Computed values

| Compound | Space group | Case | Theory | Remark | Result |
|---|---|---|---|---|---|
| NH2NH on the (111) surface of iridium precovered with 2.9 CH2CHCH2 species per nm² | - | 1.03 nm² surface supercell | rev-vdW-DF2 | the layer rearranges into a higher form than its reference, and a lower one may exist | nearest-neighbour N_ads–Ir_surf distance 2.11 angstrom; d_N–H of the adsorbed species 1.03 angstrom; nitrogen–nitrogen bond length in the adsorbate 1.45 angstrom |
| chd adsorbed on Ru(0001) precovered with 3.1 Me-amd per nm² | - | 1.59 nm² cell, Me-amd: N,N'-dimethylacetamidinate, chd: 1,3-cyclohexadiene | rev-vdW-DF2 | - | sum of net atomic Bader charges over the adsorbate 0.00 e; adsorption-induced work function change 0.05 eV; highest harmonic vibrational frequency of the adsorbate 3084 cm^-1 |
| AlN(10-10), with one OH on each top Al and one H on each top N | - | Mo atom (bonded to 2 O and 2 Cl, and to 2 O of the surface) of intact adsorbed MoO2Cl2, coverage 1.08 per nm² | r2SCAN+rVV10 | the surface is metastable, as it has a lower form | Mo–O bond length 1.68 angstrom; minimum Mo–Cl bond length 2.36 angstrom; largest bonded Mo–Cl distance 2.42 angstrom; Mo–O bond length to the surface 2.32 angstrom; vertical distance above the highest heavy atom of the adsorbate-free surface 1.8 angstrom |
| reaction Sn(OH)3-OSn(OH)2CH3 + H3PO4 (aqueous Sn–O cleavage, tin-oxo resist cluster model) | - | 3 extra explicit H2O, [etchant] = 1 M, incoming ligand coordinates to the metal first | PBE0-D3(BJ)/SMD//B3LYP-D4 | this method missed its lab check; includes the metal's uptake of water; the metal may hold too few waters; forms with a further bridge, which can be much lower, were left out | free energy of the pre-reaction complex with respect to the isolated reactants at 25 °C -55.7 kJ/mol; G(product complex) − G(separated reactants) at 25 °C -70.1 kJ/mol |
| amorphous In-Zn oxide (In:Zn = 1:3) | - | O atom (neighbours Zn at 1.91 Å (which has 3 O), Zn at 1.98 Å (4 O), Zn at 2.10 Å (4 O), In at 2.36 Å (5 O); 2.61 Å from the defect) at an O vacancy (charge 0; the missing O was bonded to 2 In and 2 Zn; nearest metals Zn at 1.8 Å, In at 2.2 Å, In at 2.2 Å, Zn at 2.4 Å and Zn at 3.1 Å) | LAK ΔSCF on r2SCAN geometries | not checked against measurements; a learned potential made the glass; it may ionize in a larger cell | core-electron binding energy shift ΔCEBE of O 1s from the O mean in the defect-free film 0.36 eV |
| sinoite (N2OSi2) | - | chromium replacing silicon, total spin moment of 2 μB in the 0 charge state and 3 μB in the -1 charge state | r²SCAN | this method missed its lab check | acceptor ionization energy (−/0) 2.99 eV; E_CBM - E(−/0) 2.64 eV |
| pristine Mo(110) | - | C atom (bonded to 2 H, C and Si) of intact adsorbed Si(nPr)(OMe)3, at a coverage of 0.65/nm² | r2SCAN on r2SCAN+rVV10 geometries | at best metastable, as a reacted form is lower; the hole is probably overscreened in this small cell; a charge-transfer final state, so the main line may lie higher | final-state partial charge on C from Bader analysis, including the charge of the core hole -1.39 e; increase in the adsorbate's Bader electron population with the core hole (an overestimate of the charge transfer) 0.52 |
| first transition state in the aqueous cleavage of the Si-O bond of SiF3-OHf(OH)3 (a cluster model of a silicate of Hf) by F⁻ | - | 3 further explicit waters, etchant at 1 mol/L, associative path; at this point: Si-F forms | ωB97M-V/SMD//B3LYP-D4 | - | Wiberg bond order between the central Si and the leaving O 0.89; charge of the central Si in Knizia's intrinsic atomic orbital scheme 2.04 e; IAO partial charge of the leaving oxygen atom -0.99 e; Si-F WBO (bond being formed) 0.17 |
| reaction of VCl4 with N2H4 to form V(NH2NH)Cl3 and HCl in the gas phase | - | - | transition-state theory with Eckart tunneling on ωB97M-V//ωB97X-D3(BJ) | this method missed its lab check on rates; overstated, as the saddle lies below the reactants | common logarithm of the high-pressure limiting rate coefficient in cm³ molecule⁻¹ s⁻¹ at 100 °C -11.6; common logarithm of the high-pressure limiting rate coefficient in cm³ molecule⁻¹ s⁻¹ at 200 °C -12.2; common logarithm of the high-pressure limiting rate coefficient in cm³ molecule⁻¹ s⁻¹ at 300 °C -12.5; common logarithm of the high-pressure limiting rate coefficient in cm³ molecule⁻¹ s⁻¹ at 400 °C -12.8 |
| W | Pm-3n | B trapped at a vacancy, the lowest of the inequivalent W sites, B next to 8 W, including the vacancy's formation, B taken from α-rhombohedral B | RPBE on rescaled r2SCAN geometries | not checked against measurements | solution energy E_sol excluding zero-point energy 2.29 eV |
| Al2Cu | I4/mcm, no. 140 | Mn_Cu-C_i pair, θ phase, supercell of 96 sites, pair separation 3.99 Å, 1 common host neighbour, C coordinated by 4 Al | r²SCAN | not checked against measurements; the functionals find different magnetic states; may not be converged with the k-mesh | E_bind (> 0 attractive, < 0 repulsive) -0.010 eV |
| a-In–Ga–Zn–O with cation ratio In:Ga:Zn = 3:1:1 | - | Ga atom (with a share of the trapped electrons; neighbours O at 1.87, 1.87 and 1.93 Å; nearest metal In at 2.65 Å; 3.41 Å from the defect) at interstitial H (charge -1; as a hydroxyl; nearest metals Ga at 2.4 Å, In at 2.5 Å, In at 2.6 Å, Ga at 2.9 Å and In at 3.1 Å) | LAK ΔSCF on r2SCAN geometries | not checked against measurements; a learned potential made the glass; it may ionize in a larger cell; metals trap two of the electrons, and in HSE06 such forms are almost never as stable as charge +1; includes a lasting rearrangement of the glass; without the cell's charged background, about 0.2 eV higher per unit of positive charge | core-electron binding energy shift ΔCEBE of Ga 2p from the Ga mean in the defect-free film -0.74 eV |
| regular Si-N bond in the near-interface region between nitrided SiO2 and the polar faces of 4H-SiC | - | 1.2 Å into the 4H-SiC from interface 2, the C face, (000-1), of 4H-SiC against nitrided SiO2, total charge 0, reaction: among the atoms of Si-N + H2O, a step that breaks O-H and forms N-H and Si-O | RPBE | one path at one site in one model; not checked against measurements | EFS − EIS 0.18 eV |
| Si(111) surface with all other sites capped by H | - | band of the bend of SiH bonded to three Si (4 modes per cell) at the reacting site after the step SiHCl3(g) → SiHCl2* + Cl* (at two neighbouring top atoms (bare Si and bare Si)), 1.2 nm² supercell | r2SCAN+rVV10 | the product may have lower forms | harmonic wavenumber of the lowest mode in the band 616 cm^-1; ν̃_harm of the band's highest-wavenumber component 640 cm^-1 |
| bromine-modified reconstructed m-HfO2(001), with O replaced by 2 Br (2.8 per 100 Å²) | - | recoil ejection of Br from the surface, outermost Br atom with 1 Br-Hf bond to the surface, recoil along the outward surface normal, 1.06 nm² cell, 0 K | PBEsol on r2SCAN geometries | not checked against measurements | energy cost of removing a neutral bromine atom with all atomic positions fixed 5.12 eV |
| Al3Os2 | I4/mmm, no. 139 | unsupported (110) film with a thickness of 0.66 nm, made, 3 atomic layers thick, [1-10] transport at 300 K, states projected onto atom-centered spheres | r²SCAN | - | relative contribution of atomic layer 1 from the top (aluminum and osmium) to the ballistic conductance 38.9 %; relative contribution of atomic layer 2 from the top (aluminum and osmium) to the ballistic conductance 22.1 % |
| HfO4Zr | Pc, no. 7 | nitrogen replacing oxygen adjacent to yttrium replacing zirconium, polar orthorhombic polymorph, (001) planes occupied alternately by hafnium and zirconium, defect of net charge 0 at the oxygen position 2.04 to 2.13 Å from 2 Hf and 2.17 Å from 1 Zr | r²SCAN | such values missed their lab check | initial-state chemical shift of the oxygen 1s binding energy for one atom 3.1 Å from the centre of the defect, referenced to the perfect lattice -0.30 eV; initial-state chemical shift of the oxygen 1s binding energy for one atom 3.3 Å from the centre of the defect, referenced to the perfect lattice -0.10 eV; initial-state chemical shift of the oxygen 1s binding energy for one atom 3.5 Å from the centre of the defect, referenced to the perfect lattice -0.17 eV; initial-state chemical shift of the oxygen 1s binding energy for one atom 3.8 Å from the centre of the defect, referenced to the perfect lattice -0.14 eV; initial-state chemical shift of the oxygen 1s binding energy for one atom 4.2 Å from the centre of the defect, referenced to the perfect lattice 0.04 eV |
| anatase TiO2 | I41/amd | Bi on Ti's site, net spin 1 μB at charge 0 and 0 μB at charge -1 | r²SCAN | one charge is never the lowest (negative U); the host also self-traps holes; such values missed their lab check | PL FWHM (0 K, hole capture, initial charge -1) 0.51 eV |
| wurtzite ZnO with Co on 4.17% of the cation sites | - | stress-free, one quasi-random Zn46Co2O48 cell | HSE | the same calculation in r2SCAN+rVV10 missed its lab check | optical dielectric constant normal to the c-axis 3.73; high-frequency dielectric constant parallel to the c axis 3.79 |
| SiO2 on strained Si0.5Ge0.5(001), lattice-matched in-plane to Si | - | Si dangling bond (backed by two Si and one Ge, a model of the Pb1 centre) near the interface, 1.0 Å into the Si0.5Ge0.5 from interface 1, total charge -1, reaction: Si-H → H in one of that atom's back bonds | r²SCAN | one path at one site in one model; the bonds that change differ from those named; only H's modes are counted, with one too many at the saddle; the same calculation in HSE06 missed its lab check | ΔE_ZPE‡ (forward, H) -0.016 eV; ZPE correction to the forward barrier (D) -0.011 eV; zero-point energy correction to the reverse barrier for hydrogen -0.036 eV; zero-point shift of the backward barrier, ²H -0.025 eV; change in reaction energy due to zero-point energy, for hydrogen 0.020 eV; reaction-energy shift from zero-point motion for ²H 0.014 eV |
| Cu(P(CH3)3)(acac)/CH3CH2OH thermal ALD of Cu on Cu(111) | - | doses: 10 Pa for 2 s then 100 Pa for 10 s, with 5 s purges, acac: acetylacetonate | a mean-field microkinetic model on rev-vdW-DF2 (worse than guessing on published processes) | this model missed its lab check; the model has no sink for the precursor's carbon, so any that stays limits growth; no growth of Cu, with solid C favoured; that may be false, as this functional puts deposition too far uphill; not yet steady; a gap in growth may be false, as a full layer can jam in the model | net Cu atom uptake per ALD cycle at 200 °C 0.10 atoms/nm² |
| O diffusion along the coincidence interface of Mo(110) with two sheets of graphene | - | matched at 16:22 surface cells, rotated by 6.2°, graphene strained by -0.1% and -2.6% | RPBE+D4 | the same calculation in r2SCAN missed its lab check; an idealized interface; its electronic state is unsure; its dispersion energy is unsure | energy penalty for substitutional occupancy by O relative to its most stable state there 1.47 eV; relative energy of interstitial O, referenced to the most stable O state there 0.00 eV |
| ordinary near-interface As–As bond in Al2O3/In0.5Ga0.5As(001) (As-terminated substrate) | - | 1.2 Å into the In0.5Ga0.5As from interface 1, the upper As-terminated (001) face of In0.5Ga0.5As against Al2O3, total charge 0, reaction: among the atoms of As-As + HCl, a step that breaks As-As and As-H and forms As-As and As-H | RPBE + transition-state theory with a kT/h prefactor | one path at one site in one model; a more direct path may be much lower; not checked against measurements | order of magnitude, log10(k/s⁻¹), of the forward rate with zero-point vibrational energy correction at 125 °C -4.8; order of magnitude, log10(k/s⁻¹), of the forward rate with zero-point vibrational energy correction at 400 °C 2.7; decadic logarithm of the ZPVE-corrected rate constant of the reverse reaction in s⁻¹ at 125 °C -14.0; decadic logarithm of the ZPVE-corrected rate constant of the reverse reaction in s⁻¹ at 400 °C -2.8 |
| corundum (Al2O3) | - | calcium replacing aluminum, charge 0, spin 1/2, about C1 symmetry, nucleus: Al with 6 O at 1.84 to 2.00 Å, 1.87 Å from the atom with the most spin | HSE | the isotropic part lacks core polarization | isotropic hyperfine parameter a for ²⁷Al -11.5 MHz; axial part b of the aluminum-27 hyperfine interaction (A∥ = A_iso + 2b) 0.95 MHz |